- ordered BaAgAs0.5Sb0.5 in P-6m2, (11-20)-oriented surface, 7.0 Å film: HISS ionisation energy 4.1 eV
- HgS3Zn2 in P3m1, (11-20)-oriented surface, 5.8 Å film: r²SCAN ionisation energy 6.1 eV